DFT results

Crystal, Symmetry, System, Functional, Volume per atom [Å³/atom]
Li2TiN2, "P-3m1, No. 164", -, r²SCAN+D3(BJ)-ATM, 8.6
Ta4NbW, C2/m, -0.8% biaxial strain in the (010) plane, PET-OMAD-S (machine-learned potential), 17.2